DFT results

compound	space group	method	result
AuInSe2	I-42m	r2SCAN+rVV10	mean Bader charge (Au) -0.09 e; mean Bader charge (In) 1.13 e; mean Bader charge (Se) -0.52 e
Th5Sn4	P6_3/mcm	DFT-r2SCAN	mean Bader charge (Th) 1.16 e; mean Bader charge (Sn) -1.45 e
BaZrO3	I4/mcm	DFT-r2SCAN	mean Bader charge (Ba) 1.58 e; mean Bader charge (Zr) 2.64 e; mean Bader charge (O) -1.41 e
NaTlSn2I6	R3	r2SCAN+rVV10	mean Bader charge (Na) 0.87 e; mean Bader charge (Tl) 0.61 e; mean Bader charge (Sn) 0.99 e; mean Bader charge (I) -0.57 e
HfTiPd14	P4/mmm	DFT-r2SCAN	mean Bader charge (Hf) 1.87 e; mean Bader charge (Ti) 1.62 e; mean Bader charge (Pd) -0.25 e
Hf5Fe4Zn	P4/mmm	DFT-r2SCAN	mean Bader charge (Hf) 1.26 e; mean Bader charge (Fe) -1.31 e; mean Bader charge (Zn) -1.06 e
Pt5AlSi	P4/mmm	DFT-r2SCAN	mean Bader charge (Pt) -0.76 e; mean Bader charge (Al) 2.18 e; mean Bader charge (Si) 1.60 e
HfNb3	Immm	DFT-r2SCAN	mean Bader charge (Hf) 0.71 e; mean Bader charge (Nb) -0.24 e